We ran DFT (LDA) on SrFeCoSi₂ [I4̄m2, No. 119] and found that its calculated band gap is 0.0 eV.
We ran DFT-r2SCAN on Ca₃ZnAg₂ [P4/mmm, No. 123] and found that its calculated band gap is 0.0 eV.
When HfZr₂C₃ [P3m1, No. 156] (biaxial ε_∥ = -1.6%, (0001) plane) is calculated with RS-DDH, the calculated band gap is 0.7 eV.
We ran HISS+SOC on CaAgGe [P63/mmc] and found that its calculated band gap is 0.0 eV.